Calculated properties

compound & space group & theory & direct absorption edge (α = 1 μm⁻¹) [eV] & calculated onset–gap separation (E$_{onset}$ − E$_{gap}$) [eV] & direct absorption edge (α = 10 μm⁻¹) [eV] & linear absorption coefficient (direct transitions, 589 nm) [per μm] & ideal solar conversion efficiency of a 0.5 micron thick PV cell without phonon-assisted absorption [%] \\
\hline
Cs4Ag6S5 & P31m & r2SCAN+rVV10 shifted to the HSE06 gap & 3.43 & 0.28 & 3.76 & 0.00 & 1.4 \\